Calculated properties

With DD-r2SCANH with spin-orbit coupling, we obtain for Al2Ge2TeO10 (space group P4_2/mnm, tetragonal) a DD-r²SCANH E_g(min. direct) − E_g(fundamental) of 0.00 eV.
With r²SCAN, we obtain for Mg2RhGa (space group Fm-3m) a bulk elastic modulus of 93 GPa.
With r2SCAN+U with 0 eV on Mn, we obtain for KMn2(PO4)3 (space group R-3c) (element: O, u: Mn 0) a surface oxygen vacancy formation energy of 0.55 eV.
With r²SCAN, we obtain for the (11-20) face of Ni3AuN (space group P6_3/mmc, hexagonal) (no spin) an E_surf of 1.5 J/m².
Calculations on Pd2Sc23Ga7O48 (space group P1, triclinic) with HSE06 yield a calculated bandgap energy of 2.0 eV.
With LAK, we obtain for Si3P4 (space group Pmn2_1, orthorhombic) a net magnetic moment μ of 0.0 μB per atom.
Calculations on Zn2NHF2 (space group Cc, monoclinic) with r²SCAN yield a mass per unit volume of 3.89 g/cc, a formation energy with respect to competing phases of 51 meV/atom and a cohesion energy of 3.36 eV/atom.
With r2SCAN+U+rVV10, we obtain for WO(CO4) (space group P4/n, tetragonal) (no spin) a mass per unit volume of 6.67 g/cc.
With r²SCAN, we obtain for the (0001) face of V2Ag2C (space group P-3m1, trigonal) (slab: large) an oxygen adsorption energy calculated with the r²SCAN functional of 1.70 eV.
Calculations on NiTi7O16 (space group P21/m) with r2SCAN+U yield an average volume per atom of 11 Å³ per atom.
Calculations on CaPoO3 (space group R3c, rhombohedral) with HSE06 yield a calculated bandgap energy of 4.0 eV.
Calculations on MgSb6 (space group C2/m, monoclinic) with a learned potential, on slabs that it relaxed and DFT didn't yield a Wulff-averaged surface energy from slabs optimized by a machine learning interatomic potential without DFT relaxation of 0.35 J/m², a surface area share of the dominant form in the equilibrium morphology (slabs relaxed by ML potential, not DFT) of 24 %, a Wulff shape flatness (MLIP-relaxed slabs, no DFT relaxation) of 1.06, an equilibrium crystal shape (ECS) elongation from MLFF-relaxed slabs without DFT relaxation of 1.15 and an equilibrium morphology sphericity (slabs optimised by ML potential, not by DFT) of 0.93.